* (001) superlattice composed of the perovskites SrTiO3 and SrHfO3, (3,1) stacking, σ = 0, Pc, pseudocubic setting, a ≤ b, single domain, 0 K, clamped (fixed-strain) response: r²SCAN+rVV10 with PBEsol's Born charges and ε∞ (remark: this method missed its lab check; functionals disagree on how polar it is; the cell is polar, so this may be a frozen ferroelectric's response; its symmetry isn't settled; omits the quantum motion that keeps real SrTiO3 non-polar) ⟨ε_s⟩ 103, out-of-plane ε_s 77.1, static k-value in the a direction 116, static dielectric tensor component ε_bb 116, static dielectric tensor component ε_cc 77.1
* amorphous InGaZnO_x (In/Ga/Zn molar ratio 2/3/1), O atom (neighbours Ga at 1.83 Å (which has 4 O), Ga at 1.85 Å (4 O), In at 2.19 Å (6 O)), defect-free quenched configuration #1, spectral broadening 1 eV, measured ZnO peak used as the energy calibration standard: LAK with a full core hole on r²SCAN geometries (remark: such values missed their lab check; a learned potential made the glass) X-ray absorption onset E_onset at the O K edge (0.25 Mb criterion) 532.58 eV, absorption-weighted mean photon energy ⟨E⟩ at the O K edge from 528 to 548 eV 538.52 eV, photon energy at the only peak of the oxygen K-edge X-ray absorption spectrum 535.8 eV
* Σ5 (210)[001] symmetric tilt GB in CsCl-type NiAl with Co on Ni sites, areal solute density 1.36 atoms/nm²: DFT-r2SCAN (remark: not checked against measurements; the solute's site lies off the boundary plane) lowest segregation energy relative to the same kind of site in bulk NiAl (negative if bound) 0.02 eV
* w-AlN, point defect K(Al), charge +1, spin 3/2, about C3v symmetry, nucleus: K with 5 N at 2.33 to 2.92 Å, part of the defect, 2.33 Å from the atom with the most spin: PBEsol on HSE06 geometries (remark: a state with opposed spins is lower; the ground state is unsure) quadrupole coupling constant C_Q of ³⁹K -3.27 MHz, site spin magnetisation (Voronoi-cell integration) 0.135 electrons
* interstitial Co atom in a-SiOₓ (x = 1.5), E_F at midgap: DFT-r2SCAN (remark: not checked against measurements; the glass is a bond-switching model; no lower charge was tried) minimum-energy charge state q 0.00 e
* β-Ga2O3, point defect Mo(Ga), charge +2, spin 1/2, on the Ga site with 6 O at a mean 2.00 Å, about Cs symmetry, nucleus: Ga with 4 O at 1.81 to 1.94 Å, 3.38 Å from the atom with the most spin: DFT-HSE06 (remark: the isotropic part lacks core polarization) smallest-magnitude principal value of the ⁶⁹Ga hyperfine tensor 5.55 MHz, ⁶⁹Ga A-tensor eigenvalue of intermediate magnitude 5.67 MHz, ⁶⁹Ga A-tensor eigenvalue of largest magnitude 6.91 MHz
* an extra Ru atom in amorphous WO3, charge +3, Fermi level at mid-gap, mean over cells' lowest sites: DD-PBE0 on r²SCAN geometries (remark: not checked against measurements; a learned potential made the glass; the glass settled further in some cells) E_sol (ref. free Ru atom) -8.15 eV
* silicon (111) surface terminated with one OH group per outermost atom, band of the Si-O stretch of OH bonded to Si (one mode per cell), 1.2 nm² supercell: rev-vdW-DF2 (remark: an idealized termination) average bond length for the stretching mode 1.688 Å
* orthorhombic-phase Hf0.5Zr0.5O2 with TiN(111) top and bottom electrodes and 5.6 O atoms added per nm², N atom (bonded to 6 Ti at 2.06 to 2.16 Å; 3.0 Å from the defect's centre; 1.1 Å into the electrode from the electrode's outer plane that the polarization points towards) at Cl on O's site (1.5 Å into the orthorhombic Hf0.5Zr0.5O2 from the electrode's outer plane that the polarization points towards) in a stack: r²SCAN ΔSCF (remark: atoms' shifts narrowly missed their lab check; one small model of the interface; the oxide has a head-to-head domain wall) N 1s chemical shift relative to the same atom in the absence of the defect -0.09 eV
* the reaction SiH4* → SiH3* + H* on Si-terminated IrSi(011) (axes b < a < c) precovered with 8.9 Cl per nm², 1.57 nm² cell: harmonic transition-state theory on RPBE//rev-vdW-DF2 log10(k_1/s⁻¹), forward step, T = 200 °C -2.5, log10(k_1/s⁻¹), forward step, T = 300 °C -0.4, log10(k_1/s⁻¹), forward step, T = 400 °C 1.1, common logarithm of the rate constant of the back reaction in s⁻¹ per site, at 300 °C and unit coverages -2.8
* BP in F-43m, (111)[1-10] shear loading, all other σ_ij = 0: HSE06 on r²SCAN geometries (remark: on a coarse k-mesh that may miss the band edges) E_g at the highest stress reached with r2SCAN 0.00 eV
* amorphous In-Zn oxide (In:Zn = 2:1), O atom (bonded to 4 In; 3.16 Å from the defect) at an O vacancy holding one H (charge +1; as H on metal; the missing O was bonded to 3 In; nearest metals In at 2.0 Å, In at 2.3 Å, In at 2.4 Å, In at 3.1 Å and In at 3.2 Å): DFT-r2SCAN (remark: such values missed their lab check; a learned potential made the glass; the structure isn't a minimum in HSE06) ¹⁷O C_Q 3.23 MHz, asymmetry η_Q of the quadrupole coupling tensor 0.43